DFT results

Crystal & Space group & Case & Method & Activation barrier for aluminum vacancy migration in three dimensions [eV] \\
\hline
TaAlO$_4$ & I4$_1$md & ion: Al, by: vacancy, directions: 3 & r²SCAN (on a learned potential's structures, which DFT didn't relax again where its forces were small, with any size correction from that potential's own relaxations) & 2.47 \\